According to r2SCAN, Bi25GaO39 (P1) has a C11 of 80.3 GPa, a C12 of 27.6 GPa, a C13 of 39.7 GPa, a C22 of 84.5 GPa, a C23 of 26.2 GPa and a C33 of 92.0 GPa.
At the r2SCAN+U+rVV10 level, chromic iodide (R-3) shows a C15 of -1.8 GPa.
At the r2SCAN level, MgPt9Al2 (P4/mmm) shows a C11 of 318 GPa, a C12 of 191 GPa, a C13 of 188 GPa, a C33 of 322 GPa, a C44 of 119 GPa and a C66 of 118 GPa.
According to r2SCAN, CeRuSn (C2/m) has a C44 of 47.0 GPa, a C55 of 38.6 GPa, a C66 of 41.1 GPa, a C15 of 5.9 GPa, a C25 of 4.1 GPa and a C35 of -15.0 GPa.
At the r2SCAN level, NbFe6Ge6 (P6/mmm) shows a C11 of 286 GPa, a C12 of 88.0 GPa, a C13 of 70.3 GPa, a C33 of 306 GPa and a C44 of 74.8 GPa.
At the r2SCAN+rVV10 level, AgCuHgGeTe4 (I-4) shows a C11 of 66.6 GPa, a C12 of 43.0 GPa, a C13 of 43.8 GPa, a C33 of 60.7 GPa, a C44 of 25.1 GPa and a C66 of 23.6 GPa.
According to r2SCAN, Pd5CuAs (P4/mmm) has a C11 of 223 GPa, a C12 of 132 GPa, a C13 of 142 GPa, a C33 of 213 GPa, a C44 of 65.3 GPa and a C66 of 65.5 GPa.
According to r2SCAN, SrPtRuO6 (P312) has a C11 of 209 GPa, a C12 of 129 GPa, a C13 of 63.7 GPa, a C33 of 98.5 GPa, a C44 of 33.7 GPa and a C15 of 11.4 GPa.